adsorbed OH on the mixed Ru/Si-terminated (110) surface of CsCl-type RuSi with a precoverage of 14.4 Si atoms per nm², supercell area of 0.97 nm² by optB88-vdW//rev-vdW-DF2 (remark: the same calculation in rev-vdW-DF2 missed its lab check on clean surfaces; the surface itself rearranges; an adsorbed state may be short-lived) → formation energy (against H2O(g) and H2(g)) -1.03 eV, change in adsorption energy from the clean surface (positive if weaker) -0.45 eV
aqueous OH⁻ scission of the corner Si-C bond of SiH-CH2 in the Si4(CH2)6 cage cluster (other corners H-terminated), modelling SiC, 3 extra explicit H2O, [etchant] = 1 M, direct route, no adduct by ωB97M-V/SMD//B3LYP-D4 (remark: this method missed its lab check) → gas-phase electronic part of the Gibbs energy barrier at 25 °C 14.5 kJ/mol, continuum solvation part of the Gibbs energy barrier at 25 °C 64.8 kJ/mol, zero-point part of the Gibbs energy barrier at 25 °C 4.1 kJ/mol, thermal enthalpy part of the Gibbs energy barrier at 25 °C 4.8 kJ/mol, entropic (-TΔS) part of the Gibbs energy barrier at 25 °C 43.0 kJ/mol
CdTe [F-43m, #216], isotropic in-plane tensile strain, (110) orientation, out-of-plane lattice spacing optimized by RPBE (remark: not checked against measurements; in r2SCAN an instability sets in before the peak) → ideal biaxial strength (first peak of the true stress) 4.40 GPa, engineering biaxial strain at the peak stress 14 %
H2SO5-induced oxidation in water of the Ge–Si linkage in a GeH2(OH)–SiH3 cluster representing SiGe, 3 additional explicit waters, 1 M preassociated etchant, alternative (not the lowest) path, one-step oxidation by ωB97M-V/C-PCM//B3LYP-D4 (remark: this method missed its lab check; ωB97M-V's barriers for Ge and SiGe are far above those from measured etch rates) → Gibbs energy barrier at 25 °C (largest rise from the reactants or any minimum reached first) 92.0 kJ/mol